DFT results

WTiCrN₃ (space group P3m1)
functional: DFT (PBEsol)
N(E) within ~0.4 eV of EF: 0.508 states/eV per atom

AlCr (space group Imma), neutral Al on the Cr site (Al_Cr), 36-atom host supercell
functional: r2SCAN meta-GGA
remark: doubtful
N(E) within ~0.4 eV of EF: 0.467 states/eV per atom
degree of spin polarisation around EF: -5.80 %
total magnetization of the cell: 1.276 μ_B
maximum site-projected spin moment: 2.012 μ_B

Nb5C4N (space group R-3m), neutral N-on-C antisite (site 2 of 2), 40-atom cell
functional: DFT (PBEsol)
N(E) within ~0.4 eV of EF: 0.386 states/eV per atom

IrCo2Ni (space group P4/mmm), Al substituting for Co, 1 in 16
functional: r2SCAN meta-GGA
N(E) within ~0.4 eV of EF: 0.830 states/eV per atom
degree of spin polarisation around EF: -43.92 %
total magnetization of the cell: 41.78 μ_B
maximum site-projected spin moment: 2.131 μ_B

Mg3Cu8In (space group P3m1)
functional: HSE06 hybrid DFT
N(E) within ~0.4 eV of EF: 0.271 states/eV per atom

SnTi₂ (space group P6₃/mmc), W on the Ti site (W_Ti) (11-fold site), 1 of 24 replaced
functional: r2SCAN meta-GGA
N(E) within ~0.4 eV of EF: 0.873 states/eV per atom

PdPtTi₂ (space group Cmmm), Au on the Pd site (Au_Pd), 1 of 8 replaced
functional: HSE06 hybrid DFT
N(E) within ~0.4 eV of EF: 0.831 states/eV per atom

AgNi₂IrO₆ (space group R3), F on the O site (F_O) (4-fold site), 1 of 24 replaced
functional: DFT-LDA
N(E) within ~0.4 eV of EF: 0.738 states/eV per atom
degree of spin polarisation around EF: -9.97 %
total magnetization of the cell: 3.861 μ_B
maximum site-projected spin moment: 1.028 μ_B

Fe₁₃Ge₃ (space group Pm3̄m), Cr on the Fe site (Cr_Fe) (site 4 of 4), with 3.85% chromium
functional: r2SCAN meta-GGA
remark: doubtful
N(E) within ~0.4 eV of EF: 0.650 states/eV per atom
degree of spin polarisation around EF: -39.62 %
total magnetization of the cell: 56.84 μ_B
maximum site-projected spin moment: 2.767 μ_B

RuMo₂TiN₄ (space group P3̄m1), O on the N site (O_N) (next to 3 Mo and 3 Ti), 1 of 16 replaced
functional: AM05
remark: doubtful: the cells may differ in a second way, such as a distortion that only some of them made, so their differences needn't come from the stated change
N(E) within ~0.4 eV of EF: 0.613 states/eV per atom

Zn₂Ag₈Sc (space group C2/m)
functional: DFT (PBEsol)
N(E) within ~0.4 eV of EF: 0.296 states/eV per atom
arithmetic mean of the Voigt and Reuss shear moduli: 35.87 GPa
modulus of elasticity (Hill average): 97.29 GPa
polycrystalline Poisson's ratio ν (Hill average): 0.356
aggregate compressional wave velocity VP: 4.102 km/s
transverse elastic wave velocity in the polycrystal: 1.939 km/s

Ti2TaZn6 (space group P6/mmm), Au substituting for Zn, 1 in 18
functional: r²SCAN+SOC
N(E) within ~0.4 eV of EF: 0.616 states/eV per atom

La2Ag2Al3 (space group C2/m), Ga substituting for Al (5-fold site), 1 in 12
functional: HSE06 hybrid DFT
N(E) within ~0.4 eV of EF: 0.508 states/eV per atom

AlMo₅Nb₆ (space group C2/m), Ti on the Nb site (Ti_Nb) (next to 2 Al, 6 Mo and 6 Nb), 1 of 12 replaced
functional: vdW-DF-cx
N(E) within ~0.4 eV of EF: 0.688 states/eV per atom

Ga4Al4N5As3 (space group Cm), neutral Al vacancy (next to 2 N), 32-atom cell
functional: r²SCAN+SOC
N(E) within ~0.4 eV of EF: 0.156 states/eV per atom

TiMo3N4 (space group P63/mmc)
functional: DFT (PBEsol)
N(E) within ~0.4 eV of EF: 0.440 states/eV per atom

Hf3PtS4Te4 (space group P2/m)
functional: rVV10
N(E) within ~0.4 eV of EF: 0.319 states/eV per atom

CrRhAs (space group P31m), Mo substituting for Cr, 1 in 9
functional: DFT (PBEsol)
remark: not the ground state
N(E) within ~0.4 eV of EF: 0.841 states/eV per atom
degree of spin polarisation around EF: 28.67 %
total magnetization of the cell: 24.85 μ_B
maximum site-projected spin moment: 3.068 μ_B

Al₃CuAgPt (space group Pmm2), Zn on the Cu site (Zn_Cu), 1 of 4 replaced
functional: DFT (PBEsol)
N(E) within ~0.4 eV of EF: 0.394 states/eV per atom

PdIn6 (space group P4/mmm), neutral Pd-on-In antisite (site 3 of 3), 28-atom cell
functional: r2SCAN meta-GGA
N(E) within ~0.4 eV of EF: 0.401 states/eV per atom

Sc₆YSe₈ (space group I4/mmm), I on the Se site (I_Se) (6-fold site), 1 of 16 replaced
functional: DFT (PBEsol)
N(E) within ~0.4 eV of EF: 0.432 states/eV per atom

Sc2Cu3Ga (space group R-3m), Al substituting for Ga, 1 in 4
functional: DFT (PBEsol)
N(E) within ~0.4 eV of EF: 0.821 states/eV per atom

ordered Sr₂Ir₂GaSi₀.₅Ge₀.₅ (space group I4mm)
functional: BEEF-vdW
N(E) within ~0.4 eV of EF: 0.495 states/eV per atom
enthalpy of mixing ΔH_mix from the P4mm end members Sr₂Ir₂GaGe and Sr₂Ir₂GaSi: -0.739 meV atom⁻¹

AgPd₂Sr₂ (space group P4/mbm), Pt on the Pd site (Pt_Pd), 1 of 12 replaced
functional: optB88-vdW
N(E) within ~0.4 eV of EF: 0.448 states/eV per atom